* SnPb2Ge8Si3 [Cm]: PET-OMat-S (machine-learned potential) isotropic shear modulus μ (Hill approximation) 31.16 GPa, Young's modulus E in the Hill approximation 77.39 GPa, maximum zone-centre vibrational frequency of the computational cell 426.7 cm-1, enthalpy of mixing ΔH_mix from the Cm end members Sn3Ge8Si3 and Pb3Ge8Si3 8.236 meV/atom
* cristobalite-type BPO4 [I-4], neutral O vacancy, 30-atom cell, from the pure elements: DFT-PBEsol energy of formation 4.59 eV